Simulation summary

r2SCAN run on MgLaCuZn (space group F-43m, #216) finished: ΔEf = -0.23 eV per atom
PET-OMat-S (machine-learned potential) run on Al2TaC3 (space group P-3m1) finished: ΔEf = 0.06 eV per atom
optB88-vdW run on TiMoS2Te2 (space group P-6m2) finished: ΔEf = -0.79 eV per atom
r2SCAN+SOC run on La2RhSe (space group R-3m, #166) finished: ΔEf = -1.47 eV per atom
r2SCAN+D3(BJ)-ATM run on SnS2 (space group Pna21, #33) finished: ΔEf = -0.48 eV per atom; vs expt.: SnS2 (P-3m1): formation enthalpy -167 kJ/mol (298 K)
PBEsol run on ScKTe2 (space group P-3m1, #164) finished: ΔEf = -1.23 eV per atom
PET-OMat-S+D3(BJ) (machine-learned potential) run on Li2YScI8 (space group C2/m, #12) finished: ΔEf = -1.60 eV per atom
HSE06 run on LaPtIrGe2 (space group I-4m2, #119) finished: ΔEf = -0.93 eV per atom
PBEsol run on ZnPdAu6 (space group I4/mmm, #139) finished: ΔEf = -0.13 eV per atom
PBEsol run on Hf2TiCN2 (space group I4/mmm, #139) finished: ΔEf = -1.61 eV per atom
SCAN+rVV10 run on CsRbOsO4 (space group I-4) finished: ΔEf = -1.47 eV per atom
PET-OMat-S (machine-learned potential) run on Ga5N3As2 (space group R3m) finished: ΔEf = -0.13 eV per atom
LDA run on Sn6TeSe3 (space group Amm2) (remark: doubtful: it includes the strain energy of another functional's geometry) finished: ΔEf = -0.12 eV per atom
LDA run on Ba2SrSiO5 (space group I4/mcm) (remark: doubtful: it includes the strain energy of another functional's geometry) finished: ΔEf = -3.29 eV per atom
PBEsol run on Ba2Sc2Si2O (space group I4/mmm, #139) finished: ΔEf = -1.35 eV per atom
optB88-vdW run on Sr2HfPtO6 (space group C2/m, #12) (remark: doubtful: it includes the strain energy of another functional's geometry) finished: ΔEf = -2.80 eV per atom
PET-OMat-S (machine-learned potential) run on TaZr3C2N2 (space group P-6m2, #187) finished: ΔEf = -1.24 eV per atom
SOGGA run on BaRhAl6 (space group P4/mmm, #123) finished: ΔEf = -0.37 eV per atom
HSE06 run on Ra2HgSeO6 (space group Fm-3m, #225) finished: ΔEf = -1.41 eV per atom
MACE-MPA-0 (machine-learned potential) run on Mg2ScPt3 (space group P4/mmm) finished: ΔEf = -1.00 eV per atom
PET-OMAD-S (machine-learned potential) run on KGaS2 (space group C2/c) finished: ΔEf = -1.03 eV per atom
LDA run on YCuMnGe2 (space group I-4m2, #119) finished: ΔEf = -0.46 eV per atom
HSE06 run on Y4Ti4Si3Ge (space group I4mm, #107) finished: ΔEf = -0.75 eV per atom
PBEsol run on Ba5MgS6 (space group C2/m) finished: ΔEf = -1.95 eV per atom